trigonal manganese(II) bromide (MnBr₂) (P3̄m1); PBE0; spin moment of manganese 4.57 μ_B; vs measured: ordered moment = 5 μB (trigonal, for Mn, 1.35 K)
cubic perovskite potassium manganese fluoride; BEEF-vdW; spin moment of manganese 4.22 μ_B; vs measured: ordered moment = 5 μB (perovskite, for Mn)
rock-salt manganese(II) oxide (Fm3̄m); r2SCAN; spin moment of manganese 4.18 μ_B; vs measured: ordered moment = 4.79 μB (for Mn)
orthorhombic perovskite sodium manganese trifluoride; OFR2; spin moment of manganese 4.12 μ_B